{"compound": "lead(II) oxide (PbO)", "system": "free-standing 2D crystal, +2% uniaxial strain along the shortest lattice vector", "method": "PBEsol", "in-plane lateral strain [%]": -1.704}
{"compound": "SnZrSe4", "system": "free-standing 2D crystal, uniaxial ΔL/L0 = +2.4% along the in-plane direction orthogonal to a shortest lattice vector", "method": "PBEsol", "in-plane lateral strain [%]": -0.430}